When the oxidation of the Ge–Si bond in GeH3-SiH3 (a cluster model of SiGe) by aqueous H2O2 in the presence of F⁻ (multi-step oxidation pathway, 3 extra explicit waters, 1 mol L⁻¹ pre-associated etchant) is calculated with ωB97M-V/SMD//B3LYP-D4 (remark: this method missed its lab check; no saddle was found, so a constrained structure stands in for it; in ωB97M-V/SMD it lies below a neighboring minimum, so is no barrier from that side), the Gibbs free energy of TS3 (Si-O bond formation) relative to the separated reactants at 25 °C is 50.1 kJ mol⁻¹.